Within LAK on r2SCAN geometries, an H atom (neighbours Zn at 1.69 Å (which has 3 O), Zn at 1.75 Å (4 O); nearest O at 2.57 and 2.82 Å) at an O vacancy holding one H (charge 0; as H on metal; the missing O was bonded to 1 In and 2 Zn; nearest metals In at 1.6 Å, Zn at 2.2 Å, Zn at 2.4 Å, Zn at 3.1 Å and Ga at 3.4 Å) in amorphous multicomponent oxide with In, Ga and Zn cations in a mole ratio of 1:1:2 (remark: a learned potential made the glass; it may ionize in a larger cell; this form is never the stable one in HSE06) is found to have a s-orbital spin population in the atom's PAW sphere of 0.003 electrons.
Within RPBE//rev-vdW-DF2, the surface reaction IrH(CO)3* + H* ⟶ Ir(CO)3* + H2* on the Al/Ir-terminated IrAl(110) slab (remark: this method puts whole depositions too far uphill) is found to have a ΔrE for separately adsorbed species of 0.52 eV.
Within scalar-relativistic PBE0, a pair of neutral Kr and Au atoms in vacuum (lowest electronic state found, classical scattering, repulsive part of the potential, vs. center-of-mass energy) (remark: not checked against measurements) is found to have a momentum-transfer cross section at 100 eV of 5.10 Å², a momentum-transfer cross section at 300 eV of 3.32 Å², a momentum-transfer cross section at 1000 eV of 1.91 Å² and a momentum-transfer cross section at 3000 eV of 1.05 Å².
Cl replacing Cu at the (211) twin in θ CuAl2 (one impurity atom per 0.74 nm²) was studied in GGA-PBEsol (remark: not checked against measurements), where its change in Griffith work of interfacial separation per solute atom (Rice-Wang, negative if embrittling), solute at the energetically preferred site on either fracture surface equals -3.48 eV.
Within r2SCAN molecular dynamics, one impact of a neutral 15 eV Ar atom on clean (-111) surface of monoclinic HfO2 (incident along the normal, aimed at a point 0.1 Å from the highest Hf atom, on a line that passes 1.69 Å from O at the top and 0.10 Å from Hf 0.9 Å below the top, slab at 0 K, depths below the host's highest atom, negative above it) (remark: one trajectory, not a mean) is found to have an E_kin of the projectile at 1.3 fs of 15.02 eV, an E_kin of the projectile at 8.9 fs of 15.04 eV, an E_kin of the projectile at 16.6 fs of 14.96 eV, an E_kin of the projectile at 24.3 fs of 14.10 eV, an E_kin of the projectile at 32.7 fs of 7.45 eV and an E_kin of the projectile at 38.4 fs of 0.34 eV.
Within optB88-vdW//rev-vdW-DF2, the reaction Ir(EtCp)(chd)* → Ir(cyclo[CH2CHCHCHCHCH])(EtCp)* + H* on Ir(111) precovered with 7.4 O per nm² (1.61 nm² cell, chd: 1,3-cyclohexadiene) (remark: the same calculation in rev-vdW-DF2 missed its lab check on clean surfaces' barriers; it binds differently on the clean surface) is found to have a transition-state destabilisation relative to the clean surface, both energies referenced to the gas (positive = less stable) of 0.00 eV.
HI* → H* + I* on I-precovered Mo(110) (6.2 I atoms/nm²) (1.12 nm² surface supercell) was studied in optB88-vdW//rev-vdW-DF2 (remark: not checked against measurements), where its ΔrE for separately adsorbed species equals -2.11 eV.
Within a collision-limit estimate on ωB97M(2)//PBE0-D3(BJ) with Lindemann falloff, the gas-phase reaction CH3NNH → CH3NN + H (remark: not checked against measurements) is found to have a log10 of an upper bound on the rate constant in s⁻¹ at 300 °C, in 100 Pa of N2 of -9.7.